Simulation summary

| Compound | Symmetry | System | Theory | Vacuum work function [eV] |
|---|---|---|---|---|
| ThCo3Si2 | P6/mmm | (10-11) surface | r2SCAN | 4.15 |
| AgLa₂N | Cmcm | (0 1 1) facet | r2SCAN | 2.81 |
| (103)-oriented tetragonal Mg$_{7}$Au$_{2}$In surface | I4/mmm, tetragonal | - | r2SCAN | 3.47 |
| (10$\bar{1}$2)-oriented hexagonal Sc$_{5}$Pb$_{3}$ surface | P6$_{3}$/mcm, hexagonal | - | r2SCAN | 3.88 |
| (210)-oriented tetragonal SnGe$_{3}$ surface | P$\bar{4}$m2, tetragonal | - | r2SCAN | 4.59 |
| (100)-oriented orthorhombic Sc$_{5}$Rh$_{2}$Al$_{4}$ surface | Pbam, orthorhombic | - | r2SCAN | 3.58 |
| Zr2InC MAX phase | P63/mmc | (10-10) surface | r2SCAN | 3.71 |
| RhAuSn2 | P-3m1 | (10-10) surface | r2SCAN | 4.38 |
| BaCu3Sb2 | C2/m | (201) surface | r2SCAN | 3.52 |
| (0001)-oriented rhombohedral Fe$_{3}$Ga$_{2}$ surface | R$\bar{3}$m, rhombohedral | - | r2SCAN | 4.62 |
| (105)-oriented tetragonal V$_{2}$Ru surface | I4/mmm, tetragonal | - | r2SCAN | 4.12 |
| (010)-oriented orthorhombic Ba$_{3}$ZnAl$_{4}$ surface | Pmmn, orthorhombic | - | r2SCAN | 1.63 |